intermetallic LaTh2Ni2 (Cmmm)
functional: r2SCAN+rVV10
average volume per atom: 24.5 Å³/atom